First-principles data

With LAK on r2SCAN geometries, we obtain for a Zn atom (bonded to 3 O; 2.97 Å from the defect) at interstitial H (charge +1; as a hydroxyl; nearest metals Ga at 2.5 Å, In at 2.7 Å, Zn at 3.0 Å, In at 3.2 Å and Ga at 3.6 Å) in amorphous InGaZnO4 (cooled at 270 K/ps) (remark: such values missed their lab check; a learned potential made the glass) a QCC C_Q for Zn-67 of 48.5 MHz.